When Nb<sub>2</sub>Pd<sub>2</sub>Pt [#63] is calculated with DFT-PBEsol, the density of states within about 0.4 eV of the Fermi energy is 0.717 states/eV per atom and the mixing energy relative to Nb<sub>2</sub>Pt<sub>3</sub> and Nb<sub>2</sub>Pd<sub>3</sub> in the I4/mmm structure is 16.49 meV/atom.

When Ag<sub>3</sub>CuZn<sub>12</sub> [#123] is calculated with DFT (LDA), the density of states within about 0.4 eV of the Fermi energy is 0.282 states/eV per atom.

We ran DFT-PBEsol on Ti<sub>11</sub>PbAu<sub>4</sub> [#9] (middle one of the dopant pairs) and found that its density of states within about 0.4 eV of the Fermi energy is 1.123 states/eV per atom.

We ran DFT-r2SCAN on a neutral Ag vacancy in Pd7Ag [Fm-3m] (32-atom cell) and found that its density of states within about 0.4 eV of the Fermi energy is 1.346 states/eV per atom.

We ran HSE12 on a neutral vacant Ir site (Va<sub>Ir</sub>) (site 4 of 4) in W<sub>2</sub>Ir<sub>9</sub>Pt [#123] (48-site supercell) and found that its density of states within about 0.4 eV of the Fermi energy is 0.405 states/eV per atom.

When a neutral Sn vacancy (site 2 of 3) in Ni2InSn [Pmm2] (24-atom cell) is calculated with DFT-r2SCAN, the density of states within about 0.4 eV of the Fermi energy is 0.513 states/eV per atom.

When a neutral Si-on-Ni antisite (Si<sub>Ni</sub>) in La<sub>2</sub>NiCuSi<sub>4</sub> [#38] (32-site supercell) is calculated with DFT-PBEsol, the density of states within about 0.4 eV of the Fermi energy is 0.309 states/eV per atom.

We ran r2SCAN+rVV10 on neutral H at an interstitial site (H<sub>i</sub>) in Cu<sub>9</sub>ZnGa<sub>2</sub> [#123] (48-site supercell) and found that its density of states within about 0.4 eV of the Fermi energy is 0.265 states/eV per atom.

We ran BEEF-vdW on BaPt<sub>3</sub> [#12] and found that its density of states within about 0.4 eV of the Fermi energy is 0.577 states/eV per atom.

We ran BEEF-vdW on a neutral vacant Al site (Va<sub>Al</sub>) in Sc<sub>3</sub>CoAl<sub>3</sub>Sn<sub>2</sub> [#157] (27-site supercell) and found that its density of states within about 0.4 eV of the Fermi energy is 0.459 states/eV per atom.

When Ag substituting for Cu (site 1 of 2) in PtCu6Zn [P-6m2] (1 in 18) is calculated with HISS, the density of states within about 0.4 eV of the Fermi energy is 0.245 states/eV per atom.

When Co<sub>4</sub>Fe<sub>3</sub>Ni [#115] is calculated with DFT-PBEsol, the density of states within about 0.4 eV of the Fermi energy is 1.093 states/eV per atom, the spin polarization P close to the Fermi level is -37.43 % and the maximum local spin moment is 2.570 μB.

When a neutral vacant Hf site (Va<sub>Hf</sub>) in BaHfAs<sub>2</sub> [#194] (32-site supercell) is calculated with WC, the density of states within about 0.4 eV of the Fermi energy is 0.353 states/eV per atom.

We ran LAK on ScNi<sub>2</sub> [#227] and found that its density of states within about 0.4 eV of the Fermi energy is 0.765 states/eV per atom.

When a neutral vacant Ge site (Va<sub>Ge</sub>) in Co<sub>2</sub>GaGe [#225] (32-site supercell) is calculated with r2SCAN+rVV10, the density of states within about 0.4 eV of the Fermi energy is 0.430 states/eV per atom, the spin polarization P close to the Fermi level is 17.13 % and the maximum local spin moment is 0.747 μB.

We ran optB86b-vdW on a Zn-on-Ga substitution (Zn<sub>Ga</sub>) (site 1 of 4) in ordered MgGa<sub>4.5</sub>Al<sub>0.5</sub> [#123] (site fraction 1/18) and found that its density of states within about 0.4 eV of the Fermi energy is 0.366 states/eV per atom.